Calculated properties

compound & space group & case & functional & result \\
\hline
CrW₈ & I4/mmm, #139 & - & r2SCAN+rVV10 & N(E) within ~0.4 eV of EF 0.465 states/eV per atom \\
CoPt₃ & Pm3̄m, #221 & Be on the Co site, substitution level 1/8 & HSEsol & N(E) within ~0.4 eV of EF 0.548 states/eV per atom; spin polarization near the Fermi level -1.05 %; maximum site-projected spin moment 2.473 μ_B \\